Q: What does r2SCAN give for tin-site bismuth in stannite Cu2HgSnSe4 in #121 (1/5 substitution) (remark: doubtful)?
A: The substitution energy is 0.90 eV.

Task: estimate the r2SCAN result for ZrWN in #129.
Answer: lattice constant a 3.010 Å and lattice constant c 9.593 Å

Task: estimate the BEEF-vdW result for the (10-10) surface of LuCuIn in #189 (thickness t = 12.6 Å).
Answer: work function 3.68 eV

Task: estimate the vdW-DF2 result for Ti substituting for Y (site 2 of 4) in Y6PdNi in Pmc21 (1 in 24) (remark: doubtful).
Answer: net spin moment of the cell 0.005 μB and largest spin moment on one atom 0.006 μB